| crystal | system | functional | remark | distance from the film's outermost cations to the electrode's first plane [Å] | buckling of the electrode's first plane [Å] | Bader charge of the nearer half of the electrode [e/nm²] | mean Bader charge of the film's outermost O [e] | greatest height of the film's O beyond its outermost cations [Å] |
|---|---|---|---|---|---|---|---|---|
| a shorted capacitor of tetragonal (P42/nmc) ZrO2 (100) between O-ended IrO2(100) electrodes | 8 cation planes thick, clamped to the polar phase's lattice, pseudocubic indices, fourfold axis in the plane along the polar phase's long axis, rutile IrO2 strained to fit the film, single domain, at the narrower of its two interfaces | r²SCAN+rVV10 | not checked against measurements; the film reconstructed here | 1.67 | 0.31 | -1.28 | -1.13 | 1.14 |
| orthorhombic (Pca2_1) Hf0.5Zr0.5O2(001) ferroelectric capacitor with Ti-terminated TiN(111) electrodes at zero bias | 8 cation planes thick, ordered alloy, rock-salt TiN strained to fit the film, abrupt single-domain model, polarization counted from cubic fluorite, with Ru in place of the metal of the electrode's first plane at its top interface, polarized toward the top interface, at the interface that the polarization points away from | r²SCAN+rVV10 | not checked against measurements | 2.82 | 0.20 | 5.69 | -1.40 | 1.73 |